{"formula": "tetragonal AuCu8", "sg": "I4/mmm", "xc": "r2SCAN", "elastic modulus C33 [GPa]": 200.9, "elastic modulus C44 [GPa]": 79.50, "ν_H": 0.353, "aggregate compressional wave velocity V_P [km s⁻¹]": 4.663, "transverse acoustic velocity v_T in polycrystalline form [km s⁻¹]": 2.222, "elastic Debye temperature θ_D [K]": 323.6}
{"formula": "CsRbOsO4", "sg": "I-4", "xc": "r2SCAN", "elastic modulus C33 [GPa]": 18.24, "elastic modulus C44 [GPa]": 1.29, "ν_H": 0.416, "aggregate compressional wave velocity V_P [km s⁻¹]": 2.153, "transverse acoustic velocity v_T in polycrystalline form [km s⁻¹]": 0.815, "elastic Debye temperature θ_D [K]": 91.92}
{"formula": "tetragonal MgLi2SiTe4", "sg": "I-42m", "xc": "vdW-DF-cx", "elastic modulus C33 [GPa]": 39.03, "elastic modulus C44 [GPa]": 14.54, "ν_H": 0.332, "aggregate compressional wave velocity V_P [km s⁻¹]": 3.392, "transverse acoustic velocity v_T in polycrystalline form [km s⁻¹]": 1.700, "elastic Debye temperature θ_D [K]": 181.2}
{"formula": "rutile WO2", "sg": "P42/mnm", "xc": "r2SCAN", "elastic modulus C33 [GPa]": 539.8, "elastic modulus C44 [GPa]": 158.3, "ν_H": 0.283}
{"formula": "tetragonal La2ScInN", "sg": "P4/mmm", "xc": "BEEF-vdW", "elastic modulus C33 [GPa]": 120.5, "elastic modulus C44 [GPa]": 52.43, "ν_H": 0.265, "aggregate compressional wave velocity V_P [km s⁻¹]": 4.492, "transverse acoustic velocity v_T in polycrystalline form [km s⁻¹]": 2.538, "elastic Debye temperature θ_D [K]": 289.2}
{"formula": "rhombohedral Lu4Co2NiZn", "sg": "R-3m", "xc": "PBEsol", "elastic modulus C33 [GPa]": 166.8, "elastic modulus C44 [GPa]": 48.61, "ν_H": 0.301, "aggregate compressional wave velocity V_P [km s⁻¹]": 3.855, "transverse acoustic velocity v_T in polycrystalline form [km s⁻¹]": 2.055, "elastic Debye temperature θ_D [K]": 263.6}
{"formula": "hexagonal CaTl2Bi2", "sg": "P63/mmc", "xc": "PBEsol", "elastic modulus C33 [GPa]": 41.60, "elastic modulus C44 [GPa]": 8.99, "ν_H": 0.354, "aggregate compressional wave velocity V_P [km s⁻¹]": 2.292, "transverse acoustic velocity v_T in polycrystalline form [km s⁻¹]": 1.089, "elastic Debye temperature θ_D [K]": 111.0}
{"formula": "tetragonal KBiRu2O6", "sg": "P4/mmm", "xc": "PBEsol", "elastic modulus C33 [GPa]": 397.2, "elastic modulus C44 [GPa]": 68.99, "ν_H": 0.321, "aggregate compressional wave velocity V_P [km s⁻¹]": 6.342, "transverse acoustic velocity v_T in polycrystalline form [km s⁻¹]": 3.255, "elastic Debye temperature θ_D [K]": 474.4}
{"formula": "TiVInC", "sg": "P63mc", "xc": "PBEsol", "elastic modulus C33 [GPa]": 262.5, "elastic modulus C44 [GPa]": 105.2, "ν_H": 0.225, "aggregate compressional wave velocity V_P [km s⁻¹]": 6.284, "transverse acoustic velocity v_T in polycrystalline form [km s⁻¹]": 3.742, "elastic Debye temperature θ_D [K]": 514.3}
{"formula": "trigonal Cd5ZnS5Te", "sg": "P3m1", "xc": "r2SCAN", "elastic modulus C33 [GPa]": 100.4, "elastic modulus C44 [GPa]": 13.86, "ν_H": 0.366, "aggregate compressional wave velocity V_P [km s⁻¹]": 4.043, "transverse acoustic velocity v_T in polycrystalline form [km s⁻¹]": 1.857, "elastic Debye temperature θ_D [K]": 211.0}
{"formula": "tetragonal Sc5IrGa2", "sg": "I4/mmm", "case": "cell parameters taken from Ti5IrGa2", "xc": "PBEsol", "elastic modulus C33 [GPa]": 167.3, "elastic modulus C44 [GPa]": 89.20, "ν_H": 0.406, "aggregate compressional wave velocity V_P [km s⁻¹]": 5.143, "transverse acoustic velocity v_T in polycrystalline form [km s⁻¹]": 2.044, "elastic Debye temperature θ_D [K]": 278.8}
{"formula": "NaMg2AlSe4", "sg": "I-42m", "xc": "PBEsol", "elastic modulus C33 [GPa]": 34.93, "elastic modulus C44 [GPa]": 20.77, "ν_H": 0.366, "aggregate compressional wave velocity V_P [km s⁻¹]": 4.044, "transverse acoustic velocity v_T in polycrystalline form [km s⁻¹]": 1.859, "elastic Debye temperature θ_D [K]": 210.1}